{"formula": "AsS₂", "sg": "P-3m1", "xc": "rev-vdW-DF2", "mass per unit volume [g/cm^3]": 3.818, "average nearest-neighbour interatomic distance [Å]": 2.486, "a-axis length [Å]": 3.460, "unit-cell edge length c [Å]": 5.833, "shortest interatomic distance involving As [Å]": 2.486}
{"formula": "TiN", "sg": "P6₃/mmc", "observed": "TiN (NaCl type, Fm-3m): density 5.44 g/cm³", "xc": "DFT (r2SCAN)", "mass per unit volume [g/cm^3]": 5.206, "average nearest-neighbour interatomic distance [Å]": 2.146, "a-axis length [Å]": 2.978, "unit-cell edge length c [Å]": 5.140, "shortest interatomic distance involving Ti [Å]": 2.146}